Q: What does rev-vdW-DF2 give for Br2 adsorbed on the bare (0001) facet of Co (coverage 1.19 per nm², reacted: split into 2 × Br (on Co), 1 Br-Br bond opened)?
A: The shortest Br_ads–Co_surf bond distance is 2.47 Å.